- amorphous SiO2 surface with an OH density of 4.1 nm⁻², etch step (*O)3Si(OH) + HF(g) + HF(g) → (*O)2SiF(OH) + *OH + HF(g) (HF breaking the Si-O back bond, with a second HF as the proton's relay), at a site where one Si atom starts bonded to O at 1.59, O at 1.61, O at 1.64, O at 1.65 Å, 1.45 nm² cell: ωB97M-V//r²SCAN+rVV10 (remark: not checked against measurements; one patch of a glass that a learned potential made; one site of one small amorphous model; the surface is metastable, as it has a lower form) ΔEco-ads of the two molecules prior to reaction (negative means binding) -1.13 eV, net reaction energy including product desorption, relative to the separated reactants -0.15 eV, best-site net reaction energy including product desorption, relative to the separated reactants -1.39 eV, reaction energy before product desorption, relative to the separated reactants -0.46 eV
- slab of Si(111) whose top-layer atoms are each capped with one H, etch step (*Si)SiH2Cl + HF(g) + H2O(g) → *SiH + H2O(g) + SiH2ClF(g) (HF breaking the last Si-Si back bond, with H2O as the proton's relay), 1.15 nm² cell: rev-vdW-DF2//r²SCAN+rVV10 (remark: not checked against measurements) pre-reaction coadsorption energy of the two molecules (negative values indicate binding) -0.69 eV, energy of the separated products relative to the separated reactants -0.94 eV, energy of the adsorbed products relative to the separated reactants -1.35 eV, E(both gaseous products desorbed) − E(both adsorbed) 0.41 eV